Simulation summary

BiAsTe3 (space group P21/m) / r²SCAN+rVV10 / density: 6.74 g/cm³ / energy above competing phases: 56 meV/atom / cohesive energy: 2.70 eV/atom
L12 MnZn3 (space group #221) / r2SCAN meta-GGA / largest atomic moment: 3.55 μB / magnetisation: 0.00 T / size of the spin polarisation at Fermi level: 0.00 % / lead of parallel spins over the best other order: -39 meV per magnetic atom [experiment: MnZn3 (α): ordered moment = 2.5 μB (for Mn, neutron diffraction)]